Simulation summary

TaFeCoNi intermetallic (Pmmm) | r2SCAN meta-GGA | optical reflectivity R at 450 nm 60 % | optical reflectivity R at 550 nm 63 % | optical reflectivity R at 633 nm 59 % | optical reflectivity R at 650 nm 59 %
Zr$_{2}$NbSn intermetallic (P4/mmm) | r2SCAN meta-GGA | optical reflectivity R at 450 nm 54 % | optical reflectivity R at 550 nm 53 % | optical reflectivity R at 633 nm 51 % | optical reflectivity R at 650 nm 52 %
BaZn$_{6}$Ga$_{12}$ intermetallic (R-3m) | r2SCAN meta-GGA | optical reflectivity R at 450 nm 79 % | optical reflectivity R at 550 nm 82 % | optical reflectivity R at 633 nm 83 % | optical reflectivity R at 650 nm 83 %
CrCoAl$_{5}$ intermetallic (P4/mmm) | r2SCAN meta-GGA | optical reflectivity R at 450 nm 49 % | optical reflectivity R at 550 nm 46 % | optical reflectivity R at 633 nm 50 % | optical reflectivity R at 650 nm 51 %
TmZn$_{12}$ intermetallic (I4/mmm) | r2SCAN meta-GGA | optical reflectivity R at 450 nm 72 % | optical reflectivity R at 550 nm 66 % | optical reflectivity R at 633 nm 61 % | optical reflectivity R at 650 nm 60 %
ordered Zr$_{0.5}$Ti$_{0.5}$In (P4/mmm) | r2SCAN meta-GGA | optical reflectivity R at 450 nm 44 % | optical reflectivity R at 550 nm 47 % | optical reflectivity R at 633 nm 49 % | optical reflectivity R at 650 nm 49 %
Au4GaBi5 (C2/m) | r2SCAN+rVV10 | optical reflectivity R at 450 nm 67 % | optical reflectivity R at 550 nm 71 % | optical reflectivity R at 633 nm 73 % | optical reflectivity R at 650 nm 73 %
Cu3Zn2Al2 (R-3m) | r2SCAN meta-GGA | optical reflectivity R at 450 nm 54 % | optical reflectivity R at 550 nm 53 % | optical reflectivity R at 633 nm 52 % | optical reflectivity R at 650 nm 58 %